compound & system & method & remark & log K_eq at 25 °C \\
\hline
[SiO2(OH)2]²⁻ + H4SiO4 ⇌ [SiO(H2SiO4)(OH)2]²⁻ + H2O in water & ligand, in any protonation state: silicate & r2SCAN-D4/SMD//B3LYP-D4 with no outer waters & not checked against measurements, and ωB97M-V/SMD's mean absolute error on binding constants is 8.1 log units & 10.7 \\